Calculated properties

crystal & symmetry & case & functional & electron band mass [mₑ] \\
\hline
LiBiBr$_4$ & - & 2D form, biaxial strain ε$_∥$ = -0.5% & GLLB-SC & 0.42 \\
Ba2LaSbO6 & R-3 & - & r2SCAN & 0.66 \\